Calculated properties

Within DFT (PBEsol), ordered Cd0.5Zn0.5S (I-42d) is found to have a bulk modulus K of 70 GPa.

Within hybrid DFT (HSE06), a neutral Ti vacancy (3-fold site) in Ti3Ta2Al2C3 (R-3m) (40-atom cell) is found to have a D(E) averaged from about 0.4 eV below to about 0.4 eV above EF of 0.325 states/eV per atom.